Computed values

With r2SCAN, we obtain for C solute at the Σ9(221)[1-10] STGB in bcc Mo (solute replacing Mo at 2.6 Å from the GB plane, coverage of 1 atom per 0.89 nm²) (remark: this method missed its lab check; the solute relaxes over 1 Å off that site) an impurity segregation energy, bulk Mo interstitial site as zero (negative = exothermic segregation) of -1.43 eV.